ferroelectric orthorhombic hafnium oxide, Ti–F complex (Ti_Hf–F_O), charge -1, spin 1, on the O site with 3 Hf at a mean 2.10 Å, about C1 symmetry, nucleus: Hf with 7 O at 2.06 to 2.29 Å, 3.48 Å from the atom with the most spin
functional: r²SCAN on HSE06 geometries
remark: the electron may be partly the host's own
net spin on the atom (in its Voronoi cell): 0.007 electrons